Computed values

ZnO:As (P6_3mc, N_As = 5.9×10²⁰ cm⁻³, substitutional on 1.39% of the Zn sublattice), neutral dopant array, unrelaxed cell (undoped r2SCAN lattice), site symmetry m, SOC off
functional: TASK on r2SCAN geometries
remark: the same calculation in HSE06 missed its lab check; another form is close in energy, and other methods may prefer it
calculated ΔE_g on doping (host-like band edges): 0.078 eV

F-43m InP containing 6.1×10²⁰ cm⁻³ of Tl_In defects (3.12% of In sites), periodically repeated neutral impurity, at the pure host's r2SCAN+rVV10 lattice constants, SOC not included
functional: r²SCAN
remark: the same calculation in HSE06 missed its lab check
calculated ΔE_g on doping (host-like band edges): -0.062 eV

AlP (F-43m) with a substitutional silicon concentration of 1.5×10²¹ cm⁻³ (6.25% of the aluminum sublattice), non-SOC calculation, ordered array of neutral impurities, host at its undoped r2SCAN lattice constants
functional: HSE06 on r2SCAN geometries
remark: this method missed its lab check
calculated ΔE_g on doping (host-like band edges): -0.074 eV

ZnTe (F-43m) with Cu on 6.25% of the Zn sites (1.1×10²¹ cm⁻³), periodic array of neutral dopants, at the undoped r2SCAN+rVV10 lattice, no spin-orbit coupling
functional: LAK on r2SCAN geometries
remark: the same calculation in HSE06 missed its lab check
calculated ΔE_g on doping (host-like band edges): -0.153 eV